formula & system & functional & remark & result \\
\hline
interstitial F in amorphous InGaZnO4 (cooled at 270 K/ps) & at a site where it rests at charge -1 as a fluoride ion, with F bonded to In at 2.15 Å, In at 2.16 Å, In at 2.55 Å, Fermi level at the conduction band minimum, against ½F2 & HSE06 (relaxed in HSE06) & a learned potential made the glass; not checked against measurements; one site in one model & formation energy of the defect in the -1 charge state -3.55 eV \\
atomic H adsorbed on Mo(110) precovered with 8.9 Cl per nm² & 1.12 nm² cell & r²SCAN+rVV10//rev-vdW-DF2 & the same calculation in rev-vdW-DF2 missed its lab check on clean surfaces; the layer rearranges into a higher form than its reference, and a lower one may exist & H2(g)-referenced formation energy -0.32 eV; change in adsorbate binding energy from the clean surface (positive = weakened, negative = strengthened) 0.49 eV \\
CHC(CH)O adsorbed on Ru(10-15) & - & optB88-vdW//rev-vdW-DF2 & the same calculation in rev-vdW-DF2 missed its lab check & formation energy relative to CH4(g), H2O(g) and H2(g) 2.76 eV \\